Calculated properties

With ωB97M-V//ωB97X-D3(BJ), we obtain for the gas-phase H-loss channel [SiH₃I]⁺ → [SiH₂I]⁺ + H (remark: not checked against measurements) an energy of dissociation at 0 K of 1.96 eV.
Calculations on a Hf atom (bonded to 4 O at 1.98 to 2.29 Å, 1 Al at 2.91 Å and 1 Ti at 3.27 Å; 2.6 Å into the monoclinic HfO2(001) from the electrode's outer plane) in a stack of monoclinic HfO2(001) between Ti3AlC(001) electrodes with PBEsol ΔSCF on r²SCAN geometries (remark: atoms' shifts narrowly missed their lab check; one small model of the interface; the stack's own moments are left out; a final state screened by an electron from the metal, up to 1 eV under the poorly screened one; the oxide's binding energies are probably too high) yield a Hf 4f BE shift vs. HfF₄(g) (solid from EF, gas from E_vac) of -8.84 eV.
With ωB97M-V/C-PCM//B3LYP-D4, we obtain for Y–O bond cleavage in Y(OH)F(H₂O)-OY(OH)₂(H₂O) (a cluster model of Y₂O₃) by HF in aqueous solution (3 additional explicit water molecules, 1 M etchant, pathway in which the metal first binds the incoming group) (remark: this method missed its lab check; the change with temperature is unreliable; another path, with a much lower barrier, may be taken instead; the metal has fewer neighbors than in many solids, so may react far more easily than its film; the metal may hold too few waters; ωB97M-V's barriers on metals are below measured ones; forms with a further bridge, which can be much lower, were left out) a log10 of the Eyring rate constant per bond (s⁻¹) at 80 °C and 1 M etchant of 1.9.
Calculations on the ligand-dissociation step Co(CH₃N(CH₃)CH₂CHN(CH₃)CH₃)* ⟶ Co* + CH₃N(CH₃)CH₂CHN(CH₃)CH₃* at the Co(0001) surface with rev-vdW-DF2 yield a Co–N distance in the transition state, breaking bond of 2.88 angstrom, a TS imaginary mode frequency with a frozen slab (absolute value) of 62 1/cm, a net Bader charge of the adsorbate at the transition state of -0.22 e and a ZPE correction to the forward barrier of -0.06 eV.
Calculations on a Sc-on-Ti substitution (Sc_Ti) in anatase TiO₂ (I4₁/amd, #141) (charge -1, atom: Ti with 6 O at 1.91 to 2.01 Å, 3.1 Å from the defect) with HSE06 ΔSCF on r²SCAN geometries (remark: such values missed their lab check, which had only other elements) yield a change in titanium 2p binding energy from its perfect-crystal value of -0.16 eV.
Calculations on the reaction ZnCl2* + THF(g) → ZnCl2(THF)* at a top Zn atom (originally bonded to 3 O) on bare (101̄0) face of hexagonal wurtzite ZnO (surface area of 1.34 nm² per cell) with r²SCAN+rVV10 (remark: not checked against measurements; a state may be metastable) yield a reaction energy of ligand uptake of -1.01 eV.
Calculations on Fᵢ migration in NiAl (Pm3̄m, #221) (at 1 bar F₂, assuming a dilute solution and no compound formation) with r²SCAN + harmonic transition-state theory (remark: not checked against measurements) yield a base-10 logarithm of the permeability in atoms per meter per second at 100 °C of 11.7, a base-10 logarithm of the permeability in atoms per meter per second at 400 °C of 14.6 and a base-10 logarithm of the permeability in atoms per meter per second at 800 °C of 16.1.
With LDA, we obtain for rock-salt MgO with 8 Be for Mg in 16 formula units (one quasi-random cell, stress-free, space group P1, pseudocubic axes a ≤ b ≤ c) (remark: the same calculation in PBEsol on the r2SCAN+rVV10 structure missed its lab check; the rock-salt cell is probably only metastable) an electronic dielectric constant along a of 3.15, a high-frequency dielectric constant along b of 3.10 and an ε∞ along c of 3.12.